{"compound": "amorphous SiO2 bearing 4.1 silicon-bound CH3 groups per square nanometer", "system": "surface O atom (bonded to 2 Si, and to Hf of the adsorbate; 1.5 Å below the adsorbate-free surface's top heavy atom; one of 2 alike) beside intact adsorbed HfBr4, surface coverage 0.69 nm⁻²", "method": "PBEsol ΔSCF on r²SCAN+rVV10 geometries", "remark": "its lab check passed, but had no case like this; one small patch, and a learned potential made the glass", "core-level O 1s binding energy (from the vacuum level of the adsorbate-free surface, calibrated to one measured line) [eV]": 537.76, "core-level O 1s binding-energy shift (relative to the substrate's own line) [eV]": 0.45}